DFT results

hybrid DFT (HSE06) gives a (1 0 0)-oriented surface of Y-Ti-Rh compound YTi<sub>2</sub>Rh<sub>2</sub> in I4/mmm, No. 139 (8.4 Å film) (remark: doubtful: it includes the strain energy of another functional's geometry) a γ<sub>surf</sub> of 1.8 J/m2.
HSE12s predicts that a (0 1 0)-oriented surface of cesium zinc silicide (Cs<sub>2</sub>ZnSi) in Cmcm, No. 63 (11.6 Å film) (remark: doubtful: it includes the strain energy of another functional's geometry) has a γ<sub>surf</sub> of 0.3 J/m2.
r²SCAN+D3(BJ) gives the Sc-Ru-Sn compound Sc<sub>6</sub>Ru<sub>5</sub>Sn in Immm, No. 71 a cell volume per atom of 17 A^3/atom.
PET-OMat-S (machine-learned potential) gives a neutral Rh-on-Bi antisite in La5Rh2Bi in Fmmm (32-atom cell, from the pure elements) an E<sub>f</sub> of 0.8 eV.
DFT (r2SCAN) gives a (11-20)-oriented surface of cesium rhodium selenide (CsRhSe<sub>2</sub>) in P-3m1, No. 164 (11.6 Å film) a calculated VBM–CBM gap of 0.6 eV.
DFT (r2SCAN) gives a (1 0 0)-oriented surface of zirconium aluminum silicide (ZrAl<sub>2</sub>Si) in I4/mmm, No. 139 (9.6 Å film) a nearest-neighbor distance averaged over all atoms of 2.698 Å, an extent of the slab's atomic coordinates along the surface normal of 7.764 Å and a separation of the closest pair of atoms of 2.633 Å.
MACE-MPA-0 (machine-learned potential) gives Au<sub>i</sub> (q = 0) in Ni-Au compound NiAu<sub>7</sub> in Fm-3m, No. 225 (32-atom cell, Ni-rich) an E<sub>f</sub> of 1.8 eV.
hybrid DFT (HSE06) predicts that N<sub>C</sub> in iron cobalt gallium carbide (Fe<sub>2</sub>CoGaC) in P2/m, No. 10 (1 in 6) (remark: doubtful: the cell isn't fully relaxed) has an electronic density of states near the Fermi level (within about 0.4 eV) of 0.264 states/eV per atom, a spin polarisation near the Fermi level of -11.80 %, a total spin moment m<sub>s</sub> of the cell of 42.62 μ_B and a maximum atom-resolved spin moment of 2.839 μ_B.
DFT-LDA predicts that V<sub>Y</sub> (q = 0) (15-fold site) in yttrium antimonide (Y<sub>5</sub>Sb<sub>3</sub>) in P6<sub>3</sub>/mcm, No. 193 (32-atom cell) has an electronic density of states near the Fermi level (within about 0.4 eV) of 0.853 states/eV per atom.
r²SCAN-L predicts that niobium tin selenide (NbSn<sub>2</sub>Se<sub>6</sub>) in C2/m, No. 12 has an electronic density of states near the Fermi level (within about 0.4 eV) of 0.311 states/eV per atom.
DFT (r2SCAN) predicts that a (1 0 0)-oriented surface of yttrium bismuth selenide (Y<sub>5</sub>Bi<sub>4</sub>Se) in I4/m, No. 87 (9.7 Å film) (remark: doubtful) has an electronic density of states near the Fermi level (within about 0.2 eV) of 0.400 states/eV per atom.
MACE-MPA-0+D3(BJ) (machine-learned potential) predicts that a neutral Na vacancy in NaZnSO4F in C2/c (32-atom cell, from the pure elements) has an E<sub>f</sub> of 4.7 eV.
DFT-LDA gives Pb<sub>Sc</sub> in AlB2-type ScB<sub>2</sub> in P6/mmm, No. 191 (6.25% Pb) an electronic density of states near the Fermi level (within about 0.4 eV) of 0.291 states/eV per atom.
BEEF-vdW predicts that a neutral Al vacancy (site 3 of 5) in La2AgAl7 in P-4m2 (40-atom cell) has an electronic density of states near the Fermi level (within about 0.4 eV) of 0.362 states/eV per atom.
DFT (PBEsol) gives a (1 1 0)-oriented surface of Pd-Ag-Zn compound Pd<sub>5</sub>AgZn<sub>4</sub> in P4/mmm, No. 123 (8.2 Å film) an electron work function of 4.7 eV.
hybrid DFT (HSE06) predicts that the (110) surface of V2MoSi in Ama2 (9.6 Å film) has an electron work function of 4.1 eV.
hybrid DFT (HSE06) predicts that the Nb-Mo compound NbMo<sub>8</sub> in I4/mmm, No. 139 has a calculated VBM–CBM gap of 0.0 eV.
DFT (r2SCAN) predicts that O<sub>i</sub> (q = 0) in W-Mo compound W<sub>5</sub>Mo<sub>3</sub> in Pmm2, No. 25 (32-atom cell) has an electronic density of states near the Fermi level (within about 0.4 eV) of 0.510 states/eV per atom.
DFT (PBEsol) predicts that a (0 0 1)-oriented surface of vanadium silver telluride (V<sub>4</sub>AgTe<sub>8</sub>) in F-43m, No. 216 (10.9 Å film) has an electronic density of states near the Fermi level (within about 0.2 eV) of 0.555 states/eV per atom, a spin polarisation near the Fermi level of 36.53 % and a maximum atom-resolved spin moment of 1.667 μ_B.
PBEsol+D3 predicts that MgCdHg<sub>8</sub>S<sub>8</sub>Se<sub>2</sub> in C2, No. 5 (remark: doubtful: it includes the strain energy of another functional's geometry) has a formation enthalpy of -0.5 eV per atom.
r²SCAN+D3(BJ)-ATM gives a (0 1 0)-oriented surface of Ag-Cu-Al compound Ag<sub>2</sub>CuAl<sub>4</sub> in Imm2, No. 44 (9.6 Å film) (remark: doubtful: the cell's symmetry or starting geometry may have kept it from a lower structure) an electron work function of 4.4 eV.
HSE12s predicts that strontium silver germanide (Sr<sub>2</sub>Ag<sub>2</sub>Ge) in C2/c, No. 15 has an electronic density of states near the Fermi level (within about 0.2 eV) of 0.145 states/eV per atom.
r²SCAN+D3(BJ) gives a 2D slab of Ga<sub>2</sub>SeS in Cm, No. 8 (2 layers) (remark: doubtful) an ionization potential (IP) of 5.8 eV.
DFT (r2SCAN) gives Al<sub>2</sub>AsSb in R-3m, No. 166 a transverse wave speed c<sub>T</sub> in a polycrystalline solid of 2.747 km/s and a Debye temperature from elastic wave velocities of 331.9 K.
DFT (PBEsol) gives Mn substituting for Fe (next to 4 Co and 4 Fe) in Fe2CoGe in F-43m (1 in 16) a substitution energy E<sub>sub</sub> of 0.0 eV.
DFT (PBEsol) gives Ni substituting for Pd (site 2 of 3) in Zr3Pd4 in R-3 (1 in 16) an electronic density of states near the Fermi level (within about 0.4 eV) of 0.805 states/eV per atom.
hybrid DFT (HSE06) gives Se substituting for Br (next to 5 Cs and 1 Rb) in Cs3RbBr4 in Cmmm (1 in 16) a calculated maximum gap around the Fermi energy of 2.567 eV, a calculated HOMO-LUMO energy gap ΔE<sub>HL</sub> of 1.611 eV and a total spin moment m<sub>s</sub> of the cell of 1 μ_B.
revTPSS predicts that v<sub>Mo</sub> (q = 0) in Zr-V-Mo compound ZrV<sub>4</sub>Mo in F-43m, No. 216 (24-atom cell) has an electronic density of states near the Fermi level (within about 0.4 eV) of 1.334 states/eV per atom.
DFT (PBEsol) predicts that a (10-11)-oriented surface of lithium cobalt germanide (LiCo<sub>6</sub>Ge<sub>6</sub>) in P6/mmm, No. 191 (7.5 Å film) has a nearest-neighbor distance averaged over all atoms of 2.364 Å, an extent of the slab's atomic coordinates along the surface normal of 6.335 Å and a separation of the closest pair of atoms of 2.261 Å.
vdW-DF gives a (0 1 0)-oriented surface of In<sub>4</sub>AlAsSb<sub>4</sub> in Imm2, No. 44 (9.0 Å film) an ionization potential (IP) of 4.6 eV.
DFT (PBEsol) gives a (1 0 0)-oriented surface of niobium chromium nitride (Nb<sub>4</sub>CrN<sub>5</sub>) in I4/m, No. 87 (6.9 Å film) an electronic density of states near the Fermi level (within about 0.2 eV) of 0.490 states/eV per atom and a spin polarisation near the Fermi level of 9.69 %.
DFT (PBEsol) predicts that the (100) surface of MgHgS2 in Pna21 (14.2 Å film) has a calculated VBM–CBM gap of 1.5 eV.